At the ωB97M-V/SMD//B3LYP-D4 with no outer waters level, aqueous [Hf(C2H4NO2)2(OH)2(H2O)] (pentagonal bipyramidal, singlet, ligand bound by 2 amine N and 2 carboxyl O; ligand, in any protonation state: glycinate) shows a WBI_min(Hf–O_carboxyl) of 0.45, a Hf–O(ligand carboxyl) Wiberg bond order (max.) of 0.49, a lowest Wiberg bond order from Hf to the ligand's amine N of 0.35, a highest Wiberg bond order from Hf to the ligand's amine N of 0.39, a lowest Hf–OH Wiberg bond index of 0.83 and a max Wiberg BO for Hf–hydroxo bonds of 0.84.